- LiYPdGe (F-43m), constrained to the LiYPdSn lattice: r²SCAN average distance from each atom to its closest neighbor 2.908 angstrom, avg. NN distance at the Ge site (8 neighbors) 2.908 angstrom
- rhombohedral europium oxyfluoride: r²SCAN lowest zone-center optical phonon frequency (negative if imaginary) 106.9 cm-1
- CrPbS2 (R-3m): HSE12s total magnetic moment per atom 0.7 μ_B/atom
- Sc3WRu4 (P4/mmm): SevenNet-0 (machine-learned potential) volume 16 Å^3/atom
- InAl3N4 (R3m): GGA-PBEsol (remark: doubtful) c-axis component of the lattice thermal conductivity tensor at room temperature 25.98 W m⁻¹ K⁻¹
- Hf2CrIn (P4/mmm), +2.4% [100] uniaxial strain, lateral dimensions fixed: GGA-PBEsol density of states N(E) averaged over approximately E_F ± 0.2 eV 0.725 states/eV per atom, mean Fermi speed 3.185 10⁵ m/s, ΔE vs. the undeformed cell 6.887 meV per atom, uniaxial stress (+ tensile, − compressive) 4.738 GPa
- K3ScCl6 (R-3), +2.4% uniaxial strain along [0001], other dimensions held: HSE06 average distance from each atom to its closest neighbor 2.703 angstrom, minimum distance from Cl to its nearest neighbors 2.506 angstrom, maximum distance from Cl to its first-shell neighbors 2.506 angstrom
- Mo2Cr3Fe (R-3m), under an applied pressure of 12 GPa: GGA-PBEsol volume 12 Å^3/atom
- Ca2LaBiO6 (R-3): HSE06 ΔE_f -2.4 eV atom⁻¹
- LaPdSi (I41md): HSE06 density of states N(E) averaged over approximately E_F ± 0.2 eV 0.449 states/eV per atom, Hill-averaged shear modulus G_H 30.62 GPa, modulus of elasticity (Hill average) 83.23 GPa, second-order elastic constant C11 135.5 GPa, second-order elastic constant C12 73.89 GPa, second-order elastic constant C13 77.57 GPa
- FeNiAs (P-62m): LDA (remark: not the ground state) density of states N(E) averaged over approximately E_F ± 0.4 eV 0.943 states/eV per atom, spin polarisation near the Fermi level -42.40 %, largest single-site spin moment (m_max) 2.494 μ_B
- InAl3Sb4 (I-42m), (100) biaxial strain, ε = -1%: DD-r2SCANH calculated E_gap 1.6 eV
- Y2PdZnAl4 (Amm2): PET-OMat-S (machine-learned potential) volume 19 Å^3/atom
- Ge5C3 (Cm), (001) biaxial strain, ε = +2%: LDA volume 14 Å^3/atom
- Ca2ScWO6 (C2/m): HSE12+SOC density of states N(E) averaged over approximately E_F ± 0.4 eV 0.202 states/eV per atom
- VNbCN (P4/nmm): HISS+SOC calculated E_gap 0.0 eV